phosphorus substituting for nitrogen at the 180-degree domain wall on (10-10) in wurtzite GaN (zigzag inversion domain boundary (IDB*), charge state q = 0, one defect per 99 Å² of wall) was studied in r2SCAN+rVV10, where its minimum P bond length at the lowest-energy domain-wall site equals 2.19 Å, its AIM charge of P (Bader partitioning) at its optimal site at the domain wall equals -1.11 e, its shortest bond length of P in the energetically favoured domain equals 2.19 Å and its Bader atomic charge of P in the domain where it is most stable equals -1.11 e.